Simulation summary

* SiO2 on the basal planes of 4H-SiC, added N atom (bonded to 3 Si at 1.78 to 1.97 Å; 0.3 Å into the amorphous SiO2 from the interface at the Si face (0001) of 4H-SiC) at a C dangling bond (backed by three Si, a C adatom over a second-layer C) with N in place of the C (charge -1; spin moment 1 μB; 0.3 Å into the amorphous SiO2 from the interface at the Si face (0001) of 4H-SiC) in a stack: HSE06 ΔSCF (remark: atoms' shifts narrowly missed their lab check; one small model of the interface; the mean of any spin-split line; its carriers may lie in a trap of the stack's own; atoms move off their sites) N 1s CEBE (zero at E_V of 4H-SiC, scale calibrated to one measured line) 393.81 eV
* GaN(10-10), with one NH2 on each top Ga and one H on each top N, surface N atom (bonded to 3 H and Ga; donating an H bond to Br, donating an H bond to N; 0.1 Å above the adsorbate-free surface's top heavy atom) beside reacted HBr (split into Br (with no bond to the surface) and H (on N)), coverage 1.01 per nm²: HSE06 ΔSCF on r2SCAN+rVV10 geometries (remark: its lab check passed, but had no case like this; other products may be lower) BE(N 1s) relative to E_vac of the surface prior to adsorption (single-line experimental calibration) 404.21 eV, N 1s chemical shift referenced to the substrate's own N 1s line 3.03 eV
* bare a-Al2O3 surface, N atom (in C4H12NSi; bonded to 2 C and Si, and to Al of the surface) of reacted SiMe3(NMe2) (split into C4H12NSi (on Al and O) and CH3 (on Al)), coverage 0.90 per nm²: HSE06 ΔSCF on r2SCAN+rVV10 geometries (remark: its lab check passed, but had no case like this; one small patch, and a learned potential made the glass; other products may be lower) BE(N 1s) relative to E_vac of the surface prior to adsorption (single-line experimental calibration) 405.24 eV
* unpassivated silicon (100) in the p(2×2) tilted-dimer structure, N atom (bonded to 2 C and Zr, and to Si of the surface; one of 2 alike) of intact adsorbed Zr(NEtMe)4, coverage 0.42 per nm²: PBEsol ΔSCF on r2SCAN+rVV10 geometries (remark: its lab check passed, but had no case like this; partly dissociated, with a bond stretched by over 18%) BE(N 1s) relative to E_vac of the surface prior to adsorption (single-line experimental calibration) 404.19 eV
* hydroxylated wurtzite ZnO(0001) (5.6 bridging OH/nm²), N atom (in H3N2; bonded to 2 H and N, and to Zn of the surface; donating an H bond to O) of the adsorbed product of the step OH* + N2H4 → NHNH2* + H2O, coverage 0.92 per nm²: HSE06 ΔSCF on r2SCAN+rVV10 geometries (remark: the slab has an unscreened polarization field; the slab's own field lowers the top's lines by roughly 0.2 eV against the substrate's; the product may have lower forms) BE(N 1s) relative to E_vac of the surface prior to adsorption (single-line experimental calibration) 403.42 eV
* bare Co(0001) slab, N atom (bonded to H, C and N) of intact adsorbed 1,2,4-triazole, coverage 1.19 per nm²: r2SCAN ΔSCF on r2SCAN+rVV10 geometries (remark: its lab check passed, but had no case like this) N 1s binding energy (referenced to the Fermi level, calibrated to one measured line) 401.13 eV
* bare TiN(100), surface N atom (bonded to 5 Ti, and to Zr of the adsorbate; 0.1 Å above the adsorbate-free surface's top heavy atom) beside the adsorbed product of the step Zr(NMe2)4 → Zr(NMe2)3* + NMe2*, coverage 0.86 per nm²: PBEsol ΔSCF on r2SCAN+rVV10 geometries (remark: its lab check passed, but had no case like this; the program warned about the relaxation's electronic state; the product may have lower forms) N 1s binding energy (referenced to the Fermi level, calibrated to one measured line) 397.64 eV, N 1s chemical shift referenced to the substrate's own N 1s line 0.20 eV
* uncovered, distorted (100) face of TaN in its cubic phase, surface N atom (bonded to 5 Ta, and to Co of the adsorbate; 0.5 Å below the adsorbate-free surface's top heavy atom) beside intact adsorbed CoCp2, coverage 0.65 per nm²: RPBE ΔSCF on r2SCAN+rVV10 geometries (remark: its lab check passed, but had no case like this; the thin slab distorts; the surface is metastable, as it has a lower form; partly dissociated, with a bond stretched by over 18%; the slab is probably too thin, so it may be 0.4 eV off) N 1s binding energy (referenced to the Fermi level, calibrated to one measured line) 397.75 eV, N 1s chemical shift referenced to the substrate's own N 1s line -0.70 eV